formula, case, method, remark, result
rutile (titanium dioxide), interstitial H atom (H(i)), r²SCAN with HSE06 band edges, a further charge may be stable; not checked against measurements, max. stable charge state q 1 e; minimum stable charge state 0.00 e
the gas-phase ion-pair formation e⁻ + Nb(OMe)2 → Nb(OMe)⁺ + OCH3⁻ + e⁻, -, ωB97M-V//ωB97X-D3(BJ), not checked against measurements, thermochemical threshold Eth(0 K) 9.73 eV